## orthorhombic In3P2As (space group C222), neutral P monovacancy (V_P) (site 1 of 3), calculated in a cell of 24 atoms
HSEsol results
calculated widest gap near the Fermi level: 0.671 eV
calculated gap between filled and empty levels: 0.000 eV

## monoclinic In4AlP3SbAs (space group Pm)
PBE+D3 results
calculated band gap: 0.0 eV

## o-hafnium oxide(1 0 0) slab (space group Pca21), 7.8 Å thick film
PBEsol results
mean distance to the nearest neighbour: 1.983 Å
distance between the film's outermost nuclei: 7.274 Å
shortest distance between two atoms: 1.952 Å

## fully lithiated graphite (LiC6), (10-10) surface, 7.5 Å thick film
PBE results
remark: doubtful: it includes the strain energy of another functional's geometry
surface energy: 3.8 J/m2

## trigonal ScGe2SbTe5 (space group P3m1), Al-for-Ge substitution (Al_Ge) (site 1 of 2), sublattice concentration 1/8
HSE06 results
calculated widest gap near the Fermi level: 0.310 eV
calculated gap between filled and empty levels: 0.037 eV
largest spin moment on one atom: 0.189 μB

## monoclinic Cd4ZnS3Se2 (space group Cm)
TASK results
hole mass (harmonic mean over directions): 0.474 m_e

## HfNi2Si2 (space group I4/mmm), Zr substituting for Hf, 1 in 5
PBE results
lattice constant a: 3.757 Å
lattice constant c: 9.691 Å
mean distance from the doped site to its 16 nearest neighbours: 2.985 Å
change in volume per atom: 0.285 %

## tetragonal Tl2InSbS4 (space group I-42m)
AM05 results
remark: doubtful: the cell and its end members may not have kept one structure
energy of mixing from Tl3SbS4 and In3SbS4 in the I-43m structure: 1.035 meV/atom

## Al6PAs5 (space group P3m1), neutral P-on-As antisite (site 4 of 5), 36-atom cell
PBEsol+D3(BJ) results
calculated widest gap near the Fermi level: 1.255 eV
calculated gap between filled and empty levels: 1.255 eV

## TiNbO4 (space group Cmmm)
PBEsol results
density of states within about 0.2 eV of the Fermi level: 0.562 states/eV per atom

## tetragonal YAgSb2 (space group P4/nmm)
PBEsol results
density of states within about 0.2 eV of the Fermi level: 0.322 states/eV per atom

## trigonal Hf2ZrSe6 (space group P-31m), two-dimensional (2D) nanosheet, N = 3 layers
PBE+D3(BJ) results
cleavage energy: 0.5 J/m2

## orthorhombic ordered Hf0.5Zr0.5O2 (space group Pban), neutral Hf monovacancy (V_Hf), calculated in a cell of 24 atoms
PBE results
net spin moment of the cell: 4 μB
largest spin moment on one atom: 0.572 μB

## MnP-type zirconium monotelluride(0 0 1) slab (space group Pnma), 10.5 Å thick film
PET-OMat-S (machine-learned potential) results
surface energy: 0.9 J/m2

## monoclinic TiNbAl6 (space group C2/m), neutral Al monovacancy (V_Al) (next to 8 Al, 3 Nb and 1 Ti), 24-atom host supercell, chemical potentials taken from the elemental phases
PBE results
remark: doubtful: it includes the strain energy of another functional's geometry
defect formation energy: 2.7 eV

## monoclinic Ti5MoIr6 (space group Pm), neutral interstitial H atom (H_i), calculated in a cell of 24 atoms
PBEsol results
density of states within about 0.4 eV of the Fermi level: 0.698 states/eV per atom

## rhombohedral ordered Al0.25Ga0.75H3 (space group R-3m)
AM05 results
energy of formation: 0.1 eV/atom

## monoclinic InGa2Al3Sb6 (space group C2)
PBE results
hole mass (harmonic mean over directions): 0.065 m_e
energy of mixing from GaAlSb2 and InAlSb2 in the P-4m2 structure: 0.901 meV/atom

## monoclinic GeSi2N4(0 1 0) slab (space group P21/m), 6.0 Å thick film
HSE06@PBE results
calculated band gap: 2.8 eV

## rhombohedral ordered Cd0.8Hg0.2S (space group R3m)
PBEsol results
elastic Debye temperature: 204.8 K

## monoclinic Ti6GaAl5 (space group C2/m), neutral Al monovacancy (V_Al) (site 1 of 3), calculated in a cell of 36 atoms
PBEsol results
mean outward shift of the defect site's first shell of neighbours: 0.001 Å
largest shift of a host atom: 0.025 Å

## ordered RuGe0.5Si0.5, (100) surface slab, approx. thickness 10 Å, Pd instead of the outermost Ge
PBE results
mean distance to the nearest neighbour: 2.442 Å
height between the outermost atoms: 8.505 Å
distance from a replaced site to the nearest atom of the rest of the film: 2.634 Å

## PdNiSi2 (space group P21/m), (010) surface, 5.1 Å film
LDA results
surface energy: 1.9 J/m2

## tetragonal Hf2ZrTiO8 (space group P-42m)
HSE06 results
remark: doubtful: it includes the strain energy of another functional's geometry
energy of mixing from HfZrO4 and HfTiO4 in the Pban structure: -9.184 meV/atom